Computed values

With DFT (PBE), we obtain for HfV3Si8 (space group No. 38) (-1.5% axial strain in the [001] direction) a cell volume per atom of 13.9 Å³ per atom. Calculations on HfZrS2Se2 (space group No. 8) (+1.5% axial strain in the [001] direction) with PET-MAD-S 1.6+D3(BJ) (machine-learned potential) yield a cell volume per atom of 24.1 Å³ per atom. With PET-OMAD-S (machine-learned potential), we obtain for In3As2Sb (space group Cm) (Cm order with 50% unlike pairs) a K_0 of 48 GPa. With DFT (PBEsol), we obtain for NbW2Mo (space group No. 6) (+0.75% axial strain in the [100] direction) a mean density of states in a window of roughly ±0.2 eV centred on E_F of 0.423 states/eV per atom and an average band velocity magnitude at E_F of 7.502 10⁵ m/s. Calculations on Fe4Co5Ni (space group No. 123) (+1.5% axial strain in the [100] direction) with DFT (PBEsol) yield a cell volume per atom of 10.9 Å³ per atom. With DFT-LDA, we obtain for Ca2AlTaO6 (space group P4/mmm) a crystal density of 5.659 g/cm^3, an avg. NN distance r_NN of 2.015 Å, a lattice constant a of 3.844 Å, a unit cell dimension c of 7.628 Å and a mean bond length between the Ca site and its 12 nearest neighbours of 2.725 Å. Calculations on Mg2ZnO3 (space group No. 164) (+1% axial strain in the [0001] direction) with DFT-LDA yield a reciprocal of the direction-averaged inverse hole effective mass of 1.062 m0. With DFT (PBEsol), we obtain for NbZrCN (space group No. 123) (16 GPa) a computed electronic band gap of 0.00 eV. Calculations on MnPtNi6 (space group No. 225) (+2.25% axial strain in the [001] direction) with DFT (PBEsol) yield a mean density of states in a window of roughly ±0.2 eV centred on E_F of 1.229 states/eV per atom, a maximum local spin moment of 3.439 μ_B, a strain energy E_s of 3.052 meV per atom and a longitudinal stress in uniaxial tension (+) or compression (−) of 3.978 GPa. With hybrid DFT (HSE06), we obtain for an atomically thin sheet of WSeTe a computed min. direct gap of 1.835 eV. With PET-OMat-S (machine-learned potential), we obtain for ScRuGe (space group P-62m) a cell volume per atom of 16.4 Å³ per atom. With DFT (PBEsol), we obtain for RuMoWTiO8 (space group No. 6) a cell volume per atom of 10.7 Å³ per atom.